{"formula": "HBr-adsorbed bixbyite Y2O3(111) (4.6 HBr/nm², initially bare)", "case": "surface area of 1.94 nm² per cell", "xc": "RPBE//r²SCAN+rVV10", "remark": "a rebuilt layer, which a real surface needn't reach", "E_vac(modified) − E_vac(unmodified), each relative to the potential deep in the slab [eV]": 1.04}
{"formula": "initially bare α-Al2O3(0001), after replacing 5.1 O per nm² by 2 Br each", "case": "1.37 nm² cell", "xc": "r²SCAN+rVV10", "remark": "a rebuilt layer, which a real surface needn't reach", "E_vac(modified) − E_vac(unmodified), each relative to the potential deep in the slab [eV]": 3.77}
{"formula": "(000-1) face of 4H-SiC with one H on each top C atom, after adsorbing 4.1 HF units per nm²", "case": "surface area of 0.98 nm² per cell", "xc": "RPBE//r²SCAN+rVV10", "remark": "a rebuilt layer, which a real surface needn't reach; on the hexagonally stacked one of this polytype's two terraces; r2SCAN+rVV10 missed its lab check on level shifts", "E_vac(modified) − E_vac(unmodified), each relative to the potential deep in the slab [eV]": 1.25}
{"formula": "initially bare MgO(100), after replacing 8.5 O per nm² by S", "case": "1.41 nm² cell", "xc": "HSE06//r²SCAN+rVV10", "remark": "a rebuilt layer, which a real surface needn't reach", "E_vac(modified) − E_vac(unmodified), each relative to the potential deep in the slab [eV]": 1.52}
{"formula": "Cl-capped Ge(111) (Cl:Ge = 1:1 in the top layer) carrying 0.8 adsorbed O per nm²", "case": "surface area of 1.25 nm² per cell", "xc": "HSE06//r²SCAN+rVV10", "remark": "a rebuilt layer, which a real surface needn't reach; r2SCAN+rVV10 missed its lab check on level shifts", "E_vac(modified) − E_vac(unmodified), each relative to the potential deep in the slab [eV]": 0.08}
{"formula": "initially unpassivated silicon (111), 2×2 adatom model with rest atoms, after adsorbing 15.6 chlorine atoms per nm²", "case": "surface area of 1.53 nm² per cell", "xc": "rev-vdW-DF2//r²SCAN+rVV10", "remark": "a rebuilt layer, which a real surface needn't reach; r2SCAN+rVV10 missed its lab check on level shifts", "E_vac(modified) − E_vac(unmodified), each relative to the potential deep in the slab [eV]": 1.02}
{"formula": "AlN(0001) with 2.0 × 10¹⁴ HCl/cm² adsorbed on an initial termination of 75% Al–NH2 and 25% Al–NH3", "case": "surface area of 1.00 nm² per cell", "xc": "HSE06//r²SCAN+rVV10", "remark": "a rebuilt layer, which a real surface needn't reach; the polar slab has an unscreened field", "E_vac(modified) − E_vac(unmodified), each relative to the potential deep in the slab [eV]": 0.74}